An O atom (bonded to 2 In and 2 Zn; 2.78 Å from the defect) at an O vacancy holding one H (charge +1; as H on metal; the missing O was bonded to 2 In and 2 Zn; nearest metals Zn at 1.8 Å, In at 2.0 Å, In at 2.5 Å, Zn at 2.7 Å and In at 3.5 Å) in a-In–Ga–Zn–O with cation ratio In:Ga:Zn = 2:1:3 was studied in r2SCAN (remark: not checked against measurements; a learned potential made the glass; without the cell's charged background, about 0.2 eV higher per unit of positive charge; with the core hole its sign may differ), where its O 1s binding energy shift in the initial-state approximation, relative to the O mean in the pristine film equals -0.12 eV and its defect-induced initial-state shift in the O 1s binding energy of the same atom equals 0.09 eV. Within r2SCAN, an O atom (bonded to 3 In and 1 Ga; 3.83 Å from the defect) at interstitial H (charge +1; as a hydroxyl; nearest metals Ga at 2.4 Å, Ga at 2.4 Å, Ga at 2.4 Å, In at 2.8 Å and In at 2.9 Å) in amorphous In-Ga mixed oxide with a molar In-to-Ga ratio of 2:1 (remark: not checked against measurements; a learned potential made the glass; without the cell's charged background, about 0.2 eV higher per unit of positive charge; with the core hole its sign may differ) is found to have an O 1s binding energy shift in the initial-state approximation, relative to the O mean in the pristine film of 0.37 eV and a defect-induced initial-state shift in the O 1s binding energy of the same atom of 0.15 eV. An O atom (bonded to 1 Ga and 2 Zn; to 1 Ga and 3 Zn without the defect; 2.89 Å from the defect) at interstitial H (charge +1; as a hydroxyl; nearest metals Zn at 2.4 Å, Zn at 2.5 Å, Zn at 2.6 Å, Zn at 3.2 Å and Zn at 3.2 Å) in amorphous Ga-Zn mixed oxide with a molar Ga-to-Zn ratio of 1:2 was studied in r2SCAN (remark: not checked against measurements; a learned potential made the glass; without the cell's charged background, about 0.2 eV higher per unit of positive charge; with the core hole its sign may differ), where its O 1s binding energy shift in the initial-state approximation, relative to the O mean in the pristine film equals -0.29 eV and its defect-induced initial-state shift in the O 1s binding energy of the same atom equals -0.11 eV. Within r2SCAN, an O atom (bonded to 4 In; 3.74 Å from the defect) at interstitial H (charge -1; as a hydroxyl; nearest metals In at 2.5 Å, In at 2.6 Å, In at 2.7 Å, In at 2.8 Å and In at 2.9 Å) in In₂O₃ in the amorphous phase (remark: not checked against measurements; a learned potential made the glass; it may ionize in a larger cell; metals trap two of the electrons, and in HSE06 such forms are almost never as stable as charge +1; includes a lasting rearrangement of the glass; without the cell's charged background, about 0.2 eV higher per unit of positive charge; with the core hole its sign may differ) is found to have an O 1s binding energy shift in the initial-state approximation, relative to the O mean in the pristine film of 0.46 eV and a defect-induced initial-state shift in the O 1s binding energy of the same atom of 0.20 eV. Within r2SCAN, an O atom (bonded to 3 In; 3.99 Å from the defect) at an O vacancy holding one H (charge -1; as H on metal; the missing O was bonded to 3 In; nearest metals In at 1.8 Å, In at 2.1 Å, In at 2.7 Å, In at 3.5 Å and In at 3.6 Å) in amorphous In-Zn mixed oxide with a molar In-to-Zn ratio of 2:1 (remark: not checked against measurements; a learned potential made the glass; it may ionize in a larger cell; metals trap two of the electrons, and in HSE06 such forms are almost never as stable as charge +1; without the cell's charged background, about 0.2 eV higher per unit of positive charge; with the core hole its sign may differ) is found to have an O 1s binding energy shift in the initial-state approximation, relative to the O mean in the pristine film of -0.21 eV and a defect-induced initial-state shift in the O 1s binding energy of the same atom of -0.04 eV. Within r2SCAN, an O atom (bonded to 2 Ga and 2 Zn; to 2 Ga and 1 Zn without the defect; 2.62 Å from the defect) at an O vacancy holding two H (charge 0; as two H on metals; the missing O was bonded to 3 Ga; nearest metals Ga at 1.7 Å, Ga at 1.9 Å, Ga at 2.1 Å, Zn at 2.9 Å and Ga at 3.0 Å) in amorphous Ga-Zn mixed oxide with a molar Ga-to-Zn ratio of 5:1 (remark: not checked against measurements; a learned potential made the glass; with the core hole its sign may differ) is found to have an O 1s binding energy shift in the initial-state approximation, relative to the O mean in the pristine film of -0.72 eV and a defect-induced initial-state shift in the O 1s binding energy of the same atom of -0.08 eV. An O atom (bonded to 1 In and 2 Ga; 1.73 Å from the defect) at an O vacancy holding one H (charge +1; as H on metal; the missing O was bonded to 1 In and 2 Ga; nearest metals Ga at 1.7 Å, Ga at 2.1 Å, In at 2.5 Å, Ga at 3.0 Å and Zn at 3.6 Å) in a-In–Ga–Zn–O with cation ratio In:Ga:Zn = 3:2:1 was studied in r2SCAN (remark: not checked against measurements; a learned potential made the glass; without the cell's charged background, about 0.2 eV higher per unit of positive charge; with the core hole its sign may differ), where its O 1s binding energy shift in the initial-state approximation, relative to the O mean in the pristine film equals 0.32 eV and its defect-induced initial-state shift in the O 1s binding energy of the same atom equals 0.15 eV. Within r2SCAN, an O atom (bonded to 1 Ga and 2 Zn; 3.01 Å from the defect) at an O vacancy (charge 0; the missing O was bonded to 1 Ga and 2 Zn; nearest metals Zn at 1.6 Å, Zn at 1.6 Å, Ga at 1.6 Å, Zn at 3.2 Å and Zn at 3.4 Å) in amorphous Ga-Zn mixed oxide with a molar Ga-to-Zn ratio of 1:5 (remark: not checked against measurements; a learned potential made the glass; with the core hole its sign may differ) is found to have an O 1s binding energy shift in the initial-state approximation, relative to the O mean in the pristine film of -0.41 eV and a defect-induced initial-state shift in the O 1s binding energy of the same atom of 0.01 eV.